| Formula | Symmetry | Case | Method | Remark | Result |
|---|---|---|---|---|---|
| Ta3Al on amorphous SiO2 | - | - | r2SCAN meta-GGA | a learned potential made the glass | unrelaxed work of separation 1.631 J/m² |
| Mg3Au2Ge | P4/mmm | - | r2SCAN meta-GGA | - | field gradient Vzz (Au) 1.92 ×10²¹ V/m²; field gradient's asymmetry (Au) 0.00; quadrupole coupling size (Au) 25.4 MHz; highest NQR line (Au) 12.7 MHz |
| LaTaN3 | Cm | - | r2SCAN meta-GGA | - | rms displacement along one axis at 298 K (La) 0.069 Å; rms displacement along one axis at 298 K (Ta) 0.058 Å; rms displacement along one axis at 298 K (N) 0.073 Å |
| La2RuIr3Si4 | P-4m2 | - | r2SCAN meta-GGA | - | field gradient Vzz (Ru) 1.47 ×10²¹ V/m² |
| rocksalt BaO | - | S_{O} center, in the growth limit that most favours this defect | r2SCAN with HSE06 band edges | - | formation energy with Fermi level at valence band top (charge +2) 0.36 eV; formation energy with Fermi level at valence band top (charge 0) 1.24 eV |
| La3CuAu | Cmcm | Mössbauer hyperfine parameters of 197Au | r2SCAN meta-GGA | - | quadrupole splitting (Au) -0.19 mm/s; field gradient Vzz (Au) -1.78 ×10²¹ V/m²; field gradient's asymmetry (Au) 0.17 |
| K2AuTlO | P21/m | Mössbauer hyperfine parameters of 197Au | r2SCAN+rVV10 | - | quadrupole splitting (Au) 1.30 mm/s; field gradient Vzz (Au) 12.2 ×10²¹ V/m²; field gradient's asymmetry (Au) 0.08 |
| La8Co3Pt2 | C2/m | - | r2SCAN meta-GGA | - | field gradient Vzz (Pt) -8.13 ×10²¹ V/m²; field gradient's asymmetry (Pt) 0.75 |
| CuGaI3Br | P1 | - | r2SCAN+rVV10 | - | rms displacement at 298 K (I, a) 0.145 Å; rms displacement at 298 K (I, b) 0.157 Å; rms displacement at 298 K (I, c) 0.157 Å; rms displacement at 298 K (Br, a) 0.167 Å; rms displacement at 298 K (Br, b) 0.148 Å; rms displacement at 298 K (Br, c) 0.134 Å |
| Hg2CdTe2Se | Cmc21 | - | r2SCAN+rVV10 | - | rms displacement at 298 K (Hg, a) 0.200 Å; rms displacement at 298 K (Hg, b) 0.211 Å; rms displacement at 298 K (Hg, c) 0.211 Å; rms displacement at 298 K (Cd, a) 0.175 Å; rms displacement at 298 K (Cd, b) 0.163 Å; rms displacement at 298 K (Cd, c) 0.161 Å |
| zircon-type PrCrO4 | - | - | r2SCAN+U shifted to the HSE06 gap | - | refractive index at long wavelengths 2.02; electronic permittivity 4.08; refractive index at 589 nm 2.09; birefringence at long wavelengths 0.136; birefringence at 589 nm 0.122; onset of direct absorption at 1 per μm 2.35 eV |
| FePt6Zn | P4/mmm | - | r2SCAN+SOC | - | orbital moments (spins along c, Fe) 0.054 μB; orbital moments (spins along a, Fe) 0.050 μB |